{"formula": "ordered Ba0.125Sr0.75Ca0.125", "sg": "Pm-3", "xc": "r2SCAN", "mean atomic volume [Å³ per atom]": 56.1}
{"formula": "Li2CaMnI6", "sg": "R3", "xc": "r2SCAN+U+rVV10", "mean atomic volume [Å³ per atom]": 32.8}
{"formula": "NpSe3", "sg": "P21/m", "xc": "r2SCAN+rVV10", "mean atomic volume [Å³ per atom]": 27.1}
{"formula": "Sc4FeRh5", "sg": "P4/mmm", "xc": "r2SCAN", "mean atomic volume [Å³ per atom]": 15.9}